DFT results

Compound & Symmetry & Case & Functional & Remark & Result \\
\hline
VMoN$_2$ & P$\bar{6}$m2 & under uniaxial strain of +1% in the [11$\bar{2}$0] direction & MACE-MPA-0 (machine-learned potential) & - & volume per atom 9.4 A^3/atom \\
InAl$_2$N$_3$ & Cm & biaxial ε$_∥$ = -1.2%, (010) plane & MACE-MPA-0 (machine-learned potential) & - & ΔE vs. the undeformed cell 3.896 meV per atom; mean biaxial stress (tension positive) -4.173 GPa \\
GaAlAsP & Cm & -1.5% uniaxial strain along [100] & PET-OMat-S (machine-learned potential) & - & ΔE vs. the undeformed cell 1.761 meV per atom; σ (uniaxial, tension positive) -1.690 GPa \\
HfZrSi$_3$ & Cc & - & PBEsol & doubtful: it includes the strain energy of another functional's geometry & enthalpy of formation -0.67 eV atom⁻¹ \\